Computed values

formula	system	functional	remark	result
wurtzite ZnO with Mg on 66.7% of the cation sites	(0001) film at 0% biaxial strain, one quasi-random Mg32Zn16O48 cell, uniform polarization reversal through the layered hexagonal structure	r²SCAN+rVV10	not checked against measurements	ferroelectric switching barrier 134.8 meV per formula unit; ΔE(reversed − initial), same dopant site occupancy -0.2 meV per formula unit
wurtzite-type AlN with magnesium substituted on 33.3% and tantalum on 16.7% of the cation sites	zero stress, one Al24Mg16Ta8N48 SQS supercell, coherent switching path through the planar layered-hexagonal structure	HSE06 on r²SCAN+rVV10 geometries	not checked against measurements	ferroelectric switching barrier 19.6 meV per formula unit
Sc-doped wurtzite GaN with Sc on 50% of cation sites	(0001) film, +3% biaxial strain, one Ga24Sc24N48 SQS, lowest-barrier unconstrained switching path found, 48 f.u.	LDA	not checked against measurements	ferroelectric switching barrier 25.3 meV per formula unit
Y- and Nb-codoped o-ZrO2 (Pca2₁), Y at 12.5% and Nb at 12.5% of the cation sublattice	zero pressure, single Zr24Y4Nb4O64 SQS realization, uniform (no nucleation or domain walls) switching via Pbcm with through-plane O displacement past the cations	r²SCAN+rVV10	not checked against measurements	ferroelectric switching barrier 116.2 meV per formula unit; ΔE(reversed − initial), same dopant site occupancy 0.6 meV per formula unit; switched charge density along c divided by two (Ps) 66.9 μC/cm²